Q: What does r2SCAN ΔSCF on r2SCAN+rVV10 geometries give for a surface In atom (bonded to 5 O, and to N of the adsorbate; 1.2 Å below the adsorbate-free surface's top heavy atom) beside the adsorbed product of the step OH* + aniline → NHPh* + H2O on hydroxylated bixbyite In2O3(111) substrate with 3.4 × 10¹⁴ bridging OH groups/cm² (adsorption density 0.56 nm⁻²) (remark: its calibration, in a metal, may not carry over; the product may have lower forms)?
A: The binding energy Eb of the indium 3d5/2 level with respect to the vacuum level of the surface without adsorbates (calibrated to one measured line) is 448.37 eV.

Q: What does PBEsol ΔSCF on r2SCAN+rVV10 geometries give for an In atom (in C2H7InNO; bonded to O and N, and to 2 O of the surface) of the adsorbed product of the step O-In(NMe2)2* + H2O → O-In(NMe2)(OH)* + HNMe2 (earlier: In(NMe2)3 monomer binds at O-H and loses NMe2 as HNMe2) on a-InGaZnO4 functionalized with OH at 6.9 groups/nm² (adsorption density 0.86 nm⁻²) (remark: its lab check passed, but had no case like this; one small patch, and a learned potential made the glass; the surface is metastable, as it has a lower form; its calibration, in a metal, may not carry over; the product may have lower forms)?
A: The binding energy Eb of the indium 3d5/2 level with respect to the vacuum level of the surface without adsorbates (calibrated to one measured line) is 449.74 eV.

Q: What does PBEsol ΔSCF on r2SCAN+rVV10 geometries give for a surface In atom (bonded to 3 P, and to N of the adsorbate; 0.1 Å below the adsorbate-free surface's top heavy atom; one of 2 alike) beside the adsorbed product of the step Hf(NMe2)4 → Hf(NMe2)3* + NMe2* on bare InP(110) (coverage 0.68 per nm²) (remark: its lab check passed, but had no case like this; its calibration, in a metal, may not carry over; the product may have lower forms)?
A: The binding energy Eb of the indium 3d5/2 level with respect to the vacuum level of the surface without adsorbates (calibrated to one measured line) is 448.86 eV.

Task: estimate the PBEsol ΔSCF on r2SCAN+rVV10 geometries result for an In atom (in CH5InN; bonded to N and C, and to 3 N of the surface) of the adsorbed product of the step N-InMe2* + NH3 → N-InMe(NH2)* + CH4 (earlier: InMe3 binds at N-H and loses Me as CH4) on Si3N4(0001) (β phase, NH2: 6.0 nm⁻², NH: 6.0 nm⁻²) (adsorption density 0.67 nm⁻²) (remark: its lab check passed, but had no case like this; its calibration, in a metal, may not carry over; the product may have lower forms).
Answer: binding energy Eb of the indium 3d5/2 level with respect to the vacuum level of the surface without adsorbates (calibrated to one measured line) 447.95 eV

Q: What does HSE06 ΔSCF on r2SCAN+rVV10 geometries give for an In atom (bonded to 3 C, and to O of the surface) of intact adsorbed InMe3 on (101) face of alpha-cristobalite SiO2 with 2.4 O-bound trimethylsilyl groups and 2.4 OH groups per square nanometre (adsorption density 0.61 nm⁻²) (remark: its lab check passed, but had no case like this; one of several forms of this termination; its calibration, in a metal, may not carry over)?
A: The binding energy Eb of the indium 3d5/2 level with respect to the vacuum level of the surface without adsorbates (calibrated to one measured line) is 448.67 eV.